First-principles data

Q: What does PBEsol give for NaAlSnTe2Se2 [#5]?
A: The longitudinal speed of sound in a polycrystal is 2.534 km/s, the transverse speed of sound in a polycrystal is 1.333 km/s and the elastic Debye temperature is 139.7 K.

Q: What does B1WC give for Pb2SrS3 [P-3m1]?
A: The calculated band gap is 1.76 eV.

Q: What does PBEsol give for InAl3N2As2 [#156] (-1% isotropic strain within the (11-20) plane)?
A: The lattice constant a is 3.626 Å, the lattice constant c is 12.01 Å, the density is 4.491 g/cm³, the mean distance to the nearest neighbour is 2.146 Å, the shortest distance from N to its first shell of neighbours is 1.874 Å and the longest distance from N to its first shell of neighbours is 2.168 Å.

Q: What does SCAN give for B20 PtAl [#198] (under biaxial strain of +1.6% in the (111) plane, other dimensions fixed)?
A: The density of states within about 0.2 eV of the Fermi level is 0.200 states/eV per atom.

Q: What does PBEsol give for ScGa2Al3 [#115]?
A: The density of states within about 0.2 eV of the Fermi level is 0.487 states/eV per atom.

Task: estimate the PBEsol+DMFT result for hexagonal MoTe2.
Answer: largest lasting moment of a d shell in the paramagnet 0.000 μB and largest instantaneous moment of a d shell 1.786 μB

Task: estimate the MS-PBEl result for YMn2Al2C [#123].
Answer: magnetic moment 0.38 μB per atom

Q: What does r²SCAN give for MgZnSi2As4 [#82]?
A: The electron effective mass is 0.38 electron masses.

Q: What does optB86b-vdW give for Fe2Pt2Ga [C2/m]?
A: The magnetic moment is 1.11 μB per atom.

Q: What does AM05 give for InAl3N2P2 [#156]?
A: The density of states within about 0.2 eV of the Fermi level is 0.097 states/eV per atom.

Q: What does AM05 give for CaIr3B [#221]?
A: The formation energy is -0.25 eV per atom.

Q: What does SevenNet-0 (machine-learned potential) give for CdHg3S4 [#160] (under 0.5 GPa pressure) (remark: without LO-TO splitting)?
A: The highest zone-center phonon is 274 cm⁻¹.

Q: What does optB88-vdW give for In2PtAg [#123]?
A: The density of states within about 0.2 eV of the Fermi level is 0.323 states/eV per atom.

Q: What does r²SCAN+SOC give for M-YTaO4 (+1% [100] uniaxial strain)?
A: The energy relative to the unstrained cell is 0.712 meV/atom and the uniaxial stress, positive in tension is 1.835 GPa.

Task: estimate the r²SCAN+rVV10 result for SrMg3SnN4 [#8] (+1.5% isotropic strain within the (001) plane).
Answer: volume 14.2 Å³ per atom

Task: estimate the PBEsol result for CsO3Br [#160].
Answer: bulk modulus 18 GPa

Task: estimate the MACE-MPA-0 (machine-learned potential) result for GeSi7 [Pmm2].
Answer: volume 20.8 Å³ per atom

Task: estimate the PET-OMAD-S (machine-learned potential) result for Ge2Sn2S3Se [#160].
Answer: lowest optical phonon at the zone centre (negative if imaginary) 44.52 cm⁻¹

Q: What does PET-OMat-S (machine-learned potential) give for Nb3B4 [#71]?
A: The lowest optical phonon at the zone centre (negative if imaginary) is 189.1 cm⁻¹.

Task: estimate the r²SCAN result for SrAlGaB2O7 [#146] (+1.5% isotropic strain within the (0001) plane).
Answer: lowest optical phonon at the zone centre (negative if imaginary) 27.00 cm⁻¹

Q: What does SevenNet-0 (machine-learned potential) give for Li4TiSnO6 [#12]?
A: The volume is 10.2 Å³ per atom.

Task: estimate the r²SCAN result for Cd3Pt6CoNi2 [#12].
Answer: magnetic moment 0.41 μB per atom

Q: What does r²SCAN give for Lu2PdAg [#123] (+1.5% [110] uniaxial strain)?
A: The mean transverse strain is -0.464 %.

Task: estimate the WC result for SrPd3PtAg [#160] (remark: doubtful: it includes the strain energy of another functional's geometry).
Answer: energy of mixing from SrPd4Ag and SrPt4Ag in the F-43m structure -1.568 meV/atom

Task: estimate the PBEsol result for In5Ga2P3As4 [#160].
Answer: lowest optical phonon at the zone centre (negative if imaginary) 27.19 cm⁻¹, mean lattice thermal conductivity at 300 K 12.92 W/(m K), lattice thermal conductivity across the c axis at 300 K 13.83 W/(m K), lattice thermal conductivity along the c axis at 300 K 11.08 W/(m K) and mean lattice thermal conductivity at 300 K with a single isotope of each element 12.97 W/(m K)

Task: estimate the r²SCAN+rVV10 result for ZrTi3S7Se [#156] (remark: without LO-TO splitting).
Answer: highest zone-center phonon 384 cm⁻¹

Task: estimate the r²SCAN+D3(BJ) result for Ta3S2 [#139].
Answer: lattice constant a 3.304 Å, density 11.84 g/cm³, mean distance to the nearest neighbour 2.567 Å and mean distance from Ta to its 8 nearest neighbours 2.731 Å

Task: estimate the HSE06 result for BaWAs3 [#12] (under 3 GPa pressure).
Answer: volume 26.9 Å³ per atom

Task: estimate the PBEsol result for W2VB4 [Immm].
Answer: lowest optical phonon at the zone centre (negative if imaginary) 148.0 cm⁻¹

Q: What does TPSS give for Rh3PtGa2 [#10] (under biaxial strain of +3% in the (001) plane, other dimensions fixed)?
A: The density of states within about 0.2 eV of the Fermi level is 0.764 states/eV per atom.

Task: estimate the PET-OMat-S (machine-learned potential) result for Sb2GaP3 [#146].
Answer: formation energy 0.15 eV per atom

Q: What does PET-OMat-S (machine-learned potential) give for Al4BNSb4 [R3m]?
A: The volume is 23.4 Å³ per atom.